Simulation summary

A Zn_i center in tungsten mononitride (WN) (Pm-3m) was studied in optB86b-vdW on r2SCAN geometries (remark: not checked against measurements), where its solution energy (against bulk Zn) equals 1.64 eV.